DFT results

Mn13Ge2 [C2/m, #12] (double counting: fixed, bands: r2scan, kelvin: 600, wavelength: 5000) was studied in r2SCAN+DMFT at 600 K with a fixed double counting, paramagnetic, from the conductivity under 0.5 eV, where its plasma energy from the DMFT conductivity integrated up to 0.5 eV equals 3.75 eV. HfSe2S [P21/m] was studied in HSE06, where its computed direct gap E_g^dir equals 1.55 eV, its crystallographic density D_x equals 6.35 g/cm3 and its energy above the convex hull of competing phases equals 2 meV per atom. ScNi2In [Fm-3m, #225] was studied in PBEsol, where its net spin moment equals 0.00 μ_B/atom. Y2W2O9 [P2_1/c, #14] was studied in HSE06, where its net spin moment equals 0.00 μ_B/atom. Within r2SCAN, Sr2Pd4Sn3 [Cmce, #64] is found to have a mean atomic volume of 21.9 A^3/atom. Within r2SCAN, CrNbO4 [C2/m] (remark: without scattering by spins) is found to have an aa component of the lattice thermal conductivity tensor at 300 K (BTE with r2SCAN force constants) of 17.98 W m⁻¹ K⁻¹, a phonon thermal conductivity along b at 300 K from r²SCAN Boltzmann transport calculations of 27.55 W m⁻¹ K⁻¹, a κ_L,c(300 K) from DFT (r2SCAN) + phonon BTE of 18.06 W m⁻¹ K⁻¹, a mean κ_lat at 300 K with no phonon–isotope scattering (r2SCAN phonon BTE) of 21.11 W m⁻¹ K⁻¹ and a largest eigenvalue of κ_lat (r2SCAN, phonon BTE, T = 300 K) of 27.55 W m⁻¹ K⁻¹. K5AuI4 [I4/mmm, #139] was studied in derived from HSE06 and from r2SCAN's bands fitted to HSE06's (with spin-orbit coupling), where its computed band gap with SOC equals 3.47 eV. Within r2SCAN, K3Ag(SCN)4 [P21/c] is found to have a crystallographic density D_x of 2.17 g/cm3, an energy above the convex hull of competing phases of 108 meV per atom and an E_coh per atom of 4.52 eV atom⁻¹. Hf2GaSi [P2_1/m, #11] was studied in r2SCAN, where its net spin moment equals 0.00 μ_B/atom. In2V2O7 [C2/m, #12] was studied in r2SCAN+U, with HSE06's ε∞, where its highest Γ-point phonon frequency including LO–TO splitting equals 843 1/cm and its birefringence Δn at zero frequency equals 2.991. K2SiAs2 [Ibam, #72] was studied in TASK, where its excess of the minimum direct energy gap over E_g (DFT, TASK functional) equals 0.25 eV. Within r2SCAN, Nb2RuAl3 [P6_3/mmc, #194] is found to have a resistivity ρ at 300 K of 46.9 uOhm cm. The (001) surface of ZrMo7 [P4/mmm] was studied in r2SCAN, where its γ_surf equals 3.04 J m⁻². brannerite-type CuV2O6 [C2/m, #12] was studied in r2SCAN, where its mean atomic volume equals 11.0 A^3/atom. Within AMSET, without screening, in r2SCAN with spin-orbit coupling, ZnAlAsS [R3m, #160] (temperature: 900, carriers: electrons, doping: 19) is found to have an AMSET-calculated electron mobility μ_e at 900 K of 60 cm2/V·s, a Seebeck coefficient calculated with AMSET at 900 K and an electron concentration of 10¹⁹ cm⁻³ of -250 uV/K and an AMSET power factor at 900 K and optimal electron doping of 7.3 μW/(cm K²). K2PbIn2O6 [C2/m, #12] was studied in a fit to the RPA's screening (on r2SCAN's bands), where its reciprocal screening length equals 1.33 Å⁻¹. La5Os2O12 [C2/m, #12] was studied in r2SCAN with the gap of HSE06, with independent particles, where its film k at 365 nm equals 0.12 and its film refractive index at 365 nm equals 2.62. Ni3Si [Pm-3n, #223] was studied in r2SCAN, where its mean atomic volume equals 10.7 A^3/atom. Within PBEsol, Mn3Co4Ge [I4/mmm] is found to have a mean spin polarisation of the phonon-limited current of 100 %, a maximum spin polarization of the phonon-limited current over all directions of 100 %, a magnitude of the mean phonon-limited current spin polarization of 100 % and a smallest principal value of the phonon-limited resistivity tensor at 300 K of 40.81 uOhm cm. Experimentally, NiO (Fm-3m) has a refractive index of 2.26 (298 K, in the visible) and a size of the birefringence of 0.003 (at 590 nm, thin layer, single antiferromagnetic domain below Néel temperature, optic axis [111], approximate). Within r2SCAN+U with independent particles and HSE06's gap, at long wavelengths, rock-salt NiO (gap: HSE06, wavelength: 207, thickness: 500) is found to have an index of refraction n(λ → ∞) at the independent-particle level of 2.19 and a static birefringence Δn (IPA) of 0.002. CaMn4Al8 [I4/mmm] was studied in r2SCAN, where its B_0 equals 82 GPa. AcPtAl [Pnma] was studied in r2SCAN, intrinsic part, bands filled at 300 K, where its r2SCAN SHC equals 658 ħ/e S/cm and its r2SCAN spin Hall conductivity with spin polarization parallel to the spin current equals 382 ħ/e S/cm. AuScO2 [R-3m, #166] was studied in HSE06, where its computed direct gap E_g^dir equals 2.95 eV. Dy2HfS5 [Pnma, #62] was studied in Boltzmann equation in r2SCAN, where its ratio of coherence conductivity κ_c to total lattice thermal conductivity κ_L at 300 K (BTE with the r2SCAN functional) equals 8.34 %, its κ_L,max/κ_L,min at 300 K (r2SCAN, BTE) equals 1.36, its lattice thermal conductivity along the least conductive direction at 300 K (BTE, r2SCAN) equals 2.61 W m⁻¹ K⁻¹, its average phonon linewidth-to-frequency ratio at 300 K from the Boltzmann transport equation with r2SCAN equals 1.88 % and its average κ_L (r2SCAN, 300 K) equals 3.19 W m⁻¹ K⁻¹.